{"compound": "tetragonal CsNa4Cu", "space_group": "I4/mcm", "method": "DFT-r2SCAN", "ΔHf [eV atom⁻¹]": 0.17}
{"compound": "monoclinic chromium dioxide (CrO2)", "space_group": "C2/m", "system": "element: Li", "method": "derived from the filling of voids (a learned potential's choice of filling)", "interstitial lithium storage capacity [mAh/g]": 104}
{"compound": "tetragonal Rb2NiFeCl6", "space_group": "P4/mmm", "method": "r2SCAN+U+rVV10", "magnetization M [μB per atom]": 0.00}
{"compound": "trigonal K4Li2Pr4Bi5", "space_group": "P-3m1", "method": "DFT-r2SCAN", "remark": "4f moments left out", "magnetization M [μB per atom]": 0.00}
{"compound": "orthorhombic Li2SiAs2", "space_group": "Fdd2", "method": "DFT-HSE06", "theoretical band gap [eV]": 2.17}
{"compound": "cubic VWCo2", "space_group": "Fm-3m", "method": "the learned potential PET-OMATPES, at its own relaxed structure and not DFT's", "MLIP-relaxed volume [Å^3/atom]": 12.84, "MLFF-predicted E_form after MLFF relaxation [eV atom⁻¹]": 0.033, "MLIP energy above competing phases (MLIP-relaxed structures) [meV per atom]": 116}
{"compound": "LiCuGa2Se4", "space_group": "Pc", "method": "r2SCAN+rVV10", "ΔHf [eV atom⁻¹]": -0.79}
{"compound": "trigonal Ba3Co3O8", "space_group": "P-3m1", "method": "r2SCAN+U", "ΔHf [eV atom⁻¹]": -1.98}
{"compound": "hexagonal YCo3P2", "space_group": "P6/mmm", "method": "DFT-r2SCAN", "largest atom-resolved magnetic moment [Bohr magnetons]": 0.69, "spontaneous magnetization [T]": 0.00, "absolute value of the spin polarization at EF [%]": 0.0, "ferromagnetic stabilization energy relative to the lowest competing magnetic order [meV per magnetic atom]": -32}
{"compound": "FeCoNiGe", "space_group": "Pmn21", "method": "DFT-r2SCAN", "density [g cm⁻³]": 8.74, "decomposition energy (negative if stable) [meV per atom]": 124, "atomisation energy per atom [eV atom⁻¹]": 4.60, "N(EF) [per eV per atom]": 0.41}
{"compound": "orthorhombic BeGeN2", "space_group": "Pna21", "method": "DFT-r2SCAN", "mean linear thermal expansion coefficient at 300 K within the full quasi-harmonic approximation (r2SCAN) [ppm/K]": 4.2, "absolute ratio of negative- to positive-Grüneisen mode contributions to thermal expansion at 300 K, calculated with r²SCAN [%]": 0.0}
{"compound": "rhombohedral Cs4P2O7", "space_group": "R3m", "method": "DFT-r2SCAN", "magnetization M [μB per atom]": 0.00}
{"compound": "orthorhombic lithium metaborate (LiBO2)", "space_group": "Cmc21", "method": "r2SCANh", "ΔHf [eV atom⁻¹]": -2.56, "expt.": "LiBO2 (P21/c): formation enthalpy -1032.2 kJ/mol (298.15 K)"}
{"compound": "orthorhombic TaCrSi", "space_group": "Pnma", "method": "DFT-r2SCAN", "density [g cm⁻³]": 10.03, "decomposition energy (negative if stable) [meV per atom]": -14, "atomisation energy per atom [eV atom⁻¹]": 5.82, "N(EF) [per eV per atom]": 0.22}
{"compound": "tetragonal LaOSe", "space_group": "I41/acd", "method": "r2SCAN+rVV10", "volume [Å^3/atom]": 20.7}
{"compound": "orthorhombic NiVO3", "space_group": "Pnma", "method": "r2SCAN+rVV10", "volume [Å^3/atom]": 9.8}
{"compound": "orthorhombic Th2(CN2)N2", "space_group": "Fmmm", "method": "r2SCAN+rVV10", "density [g cm⁻³]": 8.12, "decomposition energy (negative if stable) [meV per atom]": -162, "atomisation energy per atom [eV atom⁻¹]": 7.09}
{"compound": "triclinic TlGa2TeCl5", "space_group": "P-1", "method": "HSEsol", "theoretical band gap [eV]": 3.82}
{"compound": "trigonal UBe2C2", "space_group": "P-3m1", "method": "DFT-r2SCAN", "magnetization M [μB per atom]": 0.00}
{"compound": "Ba2HfP2S", "space_group": "P-3m1", "method": "r2SCAN+rVV10", "density [g cm⁻³]": 5.66, "atomisation energy per atom [eV atom⁻¹]": 5.19}
{"compound": "LiBr", "space_group": "F-43m", "method": "DFT-PBE", "density [g cm⁻³]": 2.82, "decomposition energy (negative if stable) [meV per atom]": -1067, "atomisation energy per atom [eV atom⁻¹]": 3.07, "expt.": "LiBr (Fm-3m): density 3464 kg/m³, or 3.464 g/cm³ (298 K); LiBr (NaCl type, Fm-3m): cohesive energy 3.23 eV per atom"}
{"compound": "tetragonal NaBrO4", "space_group": "I41/a", "method": "DFT-r2SCAN", "volume [Å^3/atom]": 13.4}
{"compound": "monoclinic BaMn3S4", "space_group": "P2", "method": "DFT-r2SCAN", "volume [Å^3/atom]": 25.2}
{"compound": "orthorhombic BaNiO2", "space_group": "I212121", "method": "r2SCAN+U", "largest atom-resolved magnetic moment [Bohr magnetons]": 1.47, "spontaneous magnetization [T]": 0.00, "ferromagnetic stabilization energy relative to the lowest competing magnetic order [meV per magnetic atom]": -137}
{"compound": "trigonal tungsten diselenide (WSe2)", "space_group": "P3m1", "method": "DFT-PBE", "magnetization M [μB per atom]": 0.00}
{"compound": "Ti4CoNi5Sn4", "space_group": "I-42m", "method": "DFT-PBEsol", "volume [Å^3/atom]": 15.1}
{"compound": "tetragonal PbCuF4", "space_group": "P4/mbm", "method": "r2SCAN+rVV10", "largest atom-resolved magnetic moment [Bohr magnetons]": 0.75, "spontaneous magnetization [T]": 0.00, "ferromagnetic stabilization energy relative to the lowest competing magnetic order [meV per magnetic atom]": -1}
{"compound": "monoclinic LiLa2BiO6", "space_group": "P21/c", "method": "DFT-r2SCAN", "volume [Å^3/atom]": 13.7}
{"compound": "tetragonal NaIrSn4", "space_group": "I4/mcm", "method": "DFT-r2SCAN", "density [g cm⁻³]": 7.75, "decomposition energy (negative if stable) [meV per atom]": 64, "atomisation energy per atom [eV atom⁻¹]": 3.72, "N(EF) [per eV per atom]": 0.22}
{"compound": "delafossite silver chromite", "method": "r2SCAN+U", "magnetization M [μB per atom]": 0.00}
{"compound": "LuSeF", "space_group": "Pnma", "method": "DFT-r2SCAN", "magnetization M [μB per atom]": 0.00}
{"compound": "rhombohedral CaMnN2", "space_group": "R-3m", "method": "DFT-r2SCAN", "largest atom-resolved magnetic moment [Bohr magnetons]": 2.76, "spontaneous magnetization [T]": 0.00}